{"compound": "Y3IrNi2", "space_group": "P4/mmm, tetragonal", "method": "HSE06", "calculated band gap [eV]": 0.0}
{"compound": "MgZn2Se3", "space_group": "Imm2, orthorhombic", "method": "PET-OMAD-S (machine-learned potential)", "bulk modulus [GPa]": 56}